{"formula": "Y2AgP2O", "sg": "C2/m", "xc": "HSE", "me* [m_0]": 0.28}
{"formula": "H4FeO2Br2", "sg": "C2/m", "xc": "r²SCAN", "remark": "doubtful: the run may have ended in a false, metastable or unconverged electronic or spin state", "me* [m_0]": 2.45}
{"formula": "Cs2CdS2", "sg": "Ibam", "xc": "r²SCAN", "me* [m_0]": 0.31}
{"formula": "BeAg2TiSe4", "sg": "I-42m", "xc": "WC", "me* [m_0]": 2.58}
{"formula": "In3GaTeS3", "sg": "Pm", "xc": "r2SCAN+D3(BJ)", "me* [m_0]": 0.45}
{"formula": "MgCd2SeSTe", "sg": "Cm", "xc": "LDA", "me* [m_0]": 0.11}
{"formula": "LuYTa2O8", "sg": "P2", "xc": "r2SCAN+rVV10", "me* [m_0]": 1.80}
{"formula": "InAlPSb", "sg": "P2221", "xc": "mBEEF", "me* [m_0]": 0.13}
{"formula": "Cs2LaAgI6", "sg": "P-3m1", "xc": "HSE", "me* [m_0]": 0.63}
{"formula": "Ti2Si3C5", "sg": "I-4m2", "xc": "HSE", "me* [m_0]": 0.44}
{"formula": "BaMgC4", "sg": "Cmmm", "xc": "LDA", "me* [m_0]": 0.54}
{"formula": "Ta3NbNi4Ga4", "sg": "P-43m", "xc": "GGA-PBEsol", "remark": "doubtful: the gap is so narrow that the bands may be inverted", "me* [m_0]": 0.27}
{"formula": "ZrSn2S3Se3", "sg": "P3m1", "xc": "r2SCAN+D3(BJ)", "me* [m_0]": 0.48}
{"formula": "Cd2SnSeS3", "sg": "Cm", "xc": "r²SCAN", "me* [m_0]": 0.23}
{"formula": "YSc2In3S6", "sg": "C2/m", "xc": "r²SCAN", "remark": "doubtful", "me* [m_0]": 0.93}
{"formula": "Mg2SnGeAs2P2", "sg": "C2", "xc": "LDA", "me* [m_0]": 0.09}